Computed values

Nb₃Se₆Tl₅ in P31m by r²SCAN+rVV10 → calculated band gap 0.0 eV
AgF₂H in P6̄m2 by r2SCAN → crystal density 4.66 g cm⁻³, energy above the lowest-energy combination of other phases 44 meV per atom, E_coh 3.13 eV atom⁻¹